Simulation summary

Mg5Y(101) surface in P4/mmm, 13.3 Å slab
functional: GGA-PBEsol
γ_surf: 0.93 J/m^2

Ta2NbAsP2(010) surface in Amm2, 19.9 Å slab
functional: vdW-DF
remark: doubtful: it includes the strain energy of another functional's geometry
γ_surf: 2.44 J/m^2

CaCoTeO5 in C2/c, (110) surface, 10.1 Å film
functional: r²SCAN
γ_surf: 0.83 J/m^2

thallium chloride (TlCl) in Fm-3m, (001) surface plane, 12.7 Å slab
functional: sX-LDA
remark: doubtful: it includes the strain energy of another functional's geometry
γ_surf: 0.11 J/m^2

Sc2AgGa(110) surface in P4/mmm, 9.3 Å slab
functional: SOGGA
remark: doubtful: it includes the strain energy of another functional's geometry
γ_surf: 1.42 J/m^2

Cs2CaF4(001) surface in I4/mmm, 22.1 Å slab
functional: vdW-DF-cx
remark: doubtful: it includes the strain energy of another functional's geometry
γ_surf: 0.23 J/m^2

Nb3CN2(10-10) surface in P-62m, 13.3 Å slab
functional: PET-OMAD-S (machine-learned potential)
γ_surf: 2.72 J/m^2

TaFe2Pt(100) surface in I-4m2, 5.6 Å slab
functional: MACE-MPA-0 (machine-learned potential)
γ_surf: 2.60 J/m^2

VPt8(110) surface in I4/mmm, 17.6 Å slab
functional: r2SCAN+D3(BJ)-ATM+SOC
remark: doubtful: it includes the strain energy of another functional's geometry
γ_surf: 2.14 J/m^2

LaRhGeO(100) surface in P4/nmm, 6.2 Å slab
functional: MACE-MPA-0 (machine-learned potential)
γ_surf: 1.22 J/m^2

HgIn2PbCl4(010) surface in C2/m, 10.8 Å slab
functional: HSE
γ_surf: 0.14 J/m^2

Rh8Co(001) surface in I4/mmm, 3.7 Å slab
functional: HISS
remark: not the ground state; doubtful: it includes the strain energy of another functional's geometry
γ_surf: 1.70 J/m^2